Task: estimate the rev-vdW-DF2 result for *CF2C(O)CC(CF3)O → *CF3C(O)CC(CF)O + *F over Rh(100) (remark: this method missed its lab check).
Answer: forward activation barrier from the adsorbed reactant 0.52 eV

Task: estimate the rev-vdW-DF2 result for N2H4(ads) → NH2NH(ads) + H(ads) on Ru(10-15) at a NH precoverage of 8.9 nm⁻² (slab area 1.35 × 10⁻¹⁴ cm² per cell) (remark: this method missed its lab check on clean surfaces' barriers).
Answer: forward activation barrier from the adsorbed reactant 0.69 eV, reverse activation barrier from the separately adsorbed products 0.80 eV and transition-state destabilisation relative to the clean surface, both energies referenced to the gas (positive = less stable) 0.98 eV